DFT results

- surface step HCOOH* + O* → HCOO* + OH* on the (0001) face of ruthenium: harmonic transition-state theory on r2SCAN+rVV10//rev-vdW-DF2 (remark: the same calculation in rev-vdW-DF2 missed its lab check on barriers) log10 of the forward rate constant in site⁻¹ s⁻¹ at 200 °C and unit coverages 8.5, log10 of the forward rate constant in site⁻¹ s⁻¹ at 300 °C and unit coverages 9.3, log10 of the forward rate constant in site⁻¹ s⁻¹ at 400 °C and unit coverages 9.9, log₁₀(k_−1/s⁻¹), reverse step, per site with θ = 1 for each reacting adsorbate, T = 300 °C 5.8
- the reaction CH3CH2C(O)CHCCHC* + O* → CH3CH2C(O)CHCCC* + OH* on Ir(211): harmonic transition-state theory on rev-vdW-DF2 (remark: this method missed its lab check on barriers) log10 of the forward rate constant in site⁻¹ s⁻¹ at 200 °C and unit coverages -7.5, log10 of the forward rate constant in site⁻¹ s⁻¹ at 300 °C and unit coverages -3.7, log10 of the forward rate constant in site⁻¹ s⁻¹ at 400 °C and unit coverages -1.1, log₁₀(k_−1/s⁻¹), reverse step, per site with θ = 1 for each reacting adsorbate, T = 300 °C -0.6